Computed values

| compound | space group | case | theory | remark | result |
|---|---|---|---|---|---|
| Ag2SrZn2 | P4/nmm, tetragonal | (1 0 0) face, 6.7 Å slab | PBEsol | - | specific surface energy 0.82 J/m² |
| O5Sc6 | C2/m, monoclinic | Va_Sc^{0} (site 1 of 2), 33-site supercell, μ_O at the O-rich limit | MS-PBEl | doubtful: it includes the strain energy of another functional's geometry | energy of formation -4.57 eV |
| Sr3In4Ga2 | C2/m | (010) surface, 9.7 Å film | PBEsol | - | work function 3.66 eV |
| NTi3Zn | Pm-3m, cubic | Ti_Zn^{0}, calculated in a cell of 35 atoms | HSE06 | - | average DOS within approximately ±0.4 eV of the Fermi level 0.479 states/eV per atom |
| PdAu | - | (100) film, about 9 Å thick ({0001} on the underlying hexagonal axes) | HSE06 | - | average DOS within approximately ±0.2 eV of the Fermi level 0.435 states/eV per atom |
| Fe8Pt | I4/mmm, tetragonal | (1 0 0) face, 17.1 Å slab | PET-OMat-S (machine-learned potential) | - | specific surface energy 2.44 J/m² |
| CaLa2Pd2 | P4/mbm | - | r2SCAN+SOC | - | average DOS within approximately ±0.4 eV of the Fermi level 0.846 states/eV per atom |
| Au3BaGa2 | P6/mmm, hexagonal | - | r2SCAN | doubtful | average DOS within approximately ±0.4 eV of the Fermi level 0.501 states/eV per atom |
| GeSc2Se | R-3m, rhombohedral | - | LDA | doubtful: it includes the strain energy of another functional's geometry | formation enthalpy -1.34 eV per atom |
| B2Fe2Gd | I4/mmm, tetragonal | Gd_Fe^{0}, calculated in a cell of 25 atoms | PBEsol | - | average DOS within approximately ±0.4 eV of the Fermi level 0.835 states/eV per atom; spin polarization near the Fermi level -15.67 %; net spin magnetization integrated over the cell 46.87 μ_B; maximum spin magnetic moment on a single atom 6.961 μ_B |
| CN4Sc5 | I4/m, tetragonal | Va_Sc^{0} (next to 2 C and 4 N), calculated in a cell of 30 atoms | HSE06 | doubtful: the run may have ended in a false, metastable or unconverged electronic or spin state | average DOS within approximately ±0.4 eV of the Fermi level 0.216 states/eV per atom |
| HIOSr | C2/m, monoclinic | Va_O^{0}, pure-element reservoirs, 32-atom supercell | r2SCAN | doubtful: it includes the strain energy of another functional's geometry | energy of formation 4.34 eV |